DFT results

When the aqueous conversion of [Cu(C2HO4)(H2O)2] (roughly seesaw, singlet, ligand bound by 2 carboxyl O, protonated at carboxyl O) to [Cu(C2HO4)(H2O)2] (T-shaped, singlet, ligand bound by 1 carboxyl O, protonated at carboxyl O) (ligand, in any protonation state: oxalate) is calculated with LC-ωPBE-D3(BJ)/SMD//B3LYP-D4 with no outer waters (remark: not checked against measurements), the standard Gibbs energy difference (products − reactants) at 25 °C is 6.1 kJ/mol.
We ran ωB97M-V/SMD//B3LYP-D4 with no outer waters on the aqueous conversion of [Co(OH)4(H2O)2]⁻ (octahedral, singlet) to [Co(OH)4]⁻ (tetrahedral, quintet) (balanced with H2O(l)) (remark: not checked against measurements) and found that its standard Gibbs energy difference (products − reactants) at 25 °C is -40.1 kJ/mol.
When the aqueous conversion of [Sn(C2H4O2)(OH)(H2O)2]⁺ (distorted seesaw, singlet, ligand bound by 1 carboxyl O, protonated at carboxyl O) to [Sn(C2H3O2)(H2O)2]⁺ (pyramidal, with the ion at the apex, singlet, ligand bound by 2 carboxyl O) (balanced by liquid water; ligand, in any protonation state: acetate) is calculated with LC-ωPBE-D3(BJ)/SMD//B3LYP-D4 with no outer waters (remark: not checked against measurements), the standard Gibbs energy difference (products − reactants) at 25 °C is -11.2 kJ/mol.
When the reaction [ReO2Cl2(OH)(H2O)] (distorted octahedral, S = 0) → [ReO2Cl2(OH)] (trigonal bipyramidal, S = 0) in water (balanced with H2O(l)) is calculated with ωB97M-V/SMD//B3LYP-D4 with no outer waters (remark: not checked against measurements), the standard Gibbs energy difference (products − reactants) at 25 °C is 20.4 kJ/mol.